First-principles data

Formula; Symmetry; Case; Theory; Result
hexagonal La3Au; P6_3/mmc, no. 194; -; DFT (r2SCAN); N(E) within ~0.2 eV of E_F 1.102 states/eV per atom
Ru3Ir; Pmm2; +1.5% biaxial strain in the (010) plane; DFT (r2SCAN); "N(E) within ~0.2 eV of E_F 0.802 states/eV per atom; average v_F 5.858 10⁵ m/s; elastic strain energy 13.19 meV per atom; average in-plane stress (tensile positive) 10.04 GPa"
Sr2TiCoO6; P4/mmm; -; DFT (PBEsol); "N(E) within ~0.2 eV of E_F 0.409 states/eV per atom; spin polarisation near the Fermi level -87.57 %; largest local magnetic moment (spin contribution) 1.221 μ_B"
orthorhombic OsRuB4; Pmm2, no. 25; -2% biaxial strain parallel to (001); DFT (PBE); N(E) within ~0.2 eV of E_F 0.211 states/eV per atom
trigonal TiSnNbS6; P3m1, no. 156; uniaxial [11-20] strain of +2%, laterally clamped; PBE+D3(BJ); "N(E) within ~0.2 eV of E_F 0.313 states/eV per atom; elastic strain energy 3.312 meV per atom; uniaxial tensile stress (negative in compression) 2.847 GPa"
WTiSe2Te2; P3m1; -; DFT (PBE); N(E) within ~0.2 eV of E_F 0.416 states/eV per atom
monoclinic Sr2ZrRuO6; C2/m, no. 12; +1.5% uniaxial deformation along [100]; DFT (PBEsol); "N(E) within ~0.2 eV of E_F 0.260 states/eV per atom; spin polarisation near the Fermi level -94.90 %; largest local magnetic moment (spin contribution) 1.065 μ_B; elastic strain energy 1.685 meV per atom; uniaxial tensile stress (negative in compression) 2.884 GPa"
monoclinic Co2AgAl3; Cm, no. 8; under an applied pressure of 4.5 GPa; SCAN; N(E) within ~0.2 eV of E_F 0.453 states/eV per atom
orthorhombic HfZrMo2N4; Pmm2, no. 25; +1% biaxial strain parallel to (001); DFT (PBEsol); "N(E) within ~0.2 eV of E_F 0.312 states/eV per atom; elastic strain energy 4.058 meV per atom; average in-plane stress (tensile positive) 6.152 GPa"
orthorhombic MgHfTi2; Pmm2, no. 25; under an applied pressure of 8 GPa; DFT (PBE); N(E) within ~0.2 eV of E_F 1.221 states/eV per atom
rhombohedral NaHgBr2; R-3m, no. 166; fixed NaAuBr2 cell; DFT (r2SCAN); "N(E) within ~0.2 eV of E_F 0.845 states/eV per atom; average v_F 2.245 10⁵ m/s"
cubic Pt2Si; Fm-3m, no. 225; -; DFT (r2SCAN); "N(E) within ~0.2 eV of E_F 0.536 states/eV per atom; average v_F 5.334 10⁵ m/s"